First-principles data

Q: What does HISS give for a neutral Cl vacancy in CsCrVCl6 (P312) (27-atom cell)?
A: The calculated energy gap between occupied and unoccupied states is 2.491 eV, the net spin magnetic moment per cell is 19 Bohr magnetons and the highest spin magnetic moment among all atomic sites is 3.590 Bohr magnetons.

Q: What does PBEsol give for CuInSnTe3Se (P1)?
A: The average volume per atom is 30.2 Å^3/atom.